Simulation summary

[RPBE//rev-vdW-DF2] MoO2(acac)2 adsorbed on Mo(111), acac: acetylacetonate (remark: the same calculation in rev-vdW-DF2 missed its lab check on binding energies; some starts fell apart, so it may be short-lived): G_ads (harmonic), 10 Pa, 200 °C = -1.64 eV, G_ads (harmonic), 10 Pa, 300 °C = -1.26 eV, G_ads (harmonic), 10 Pa, 400 °C = -0.89 eV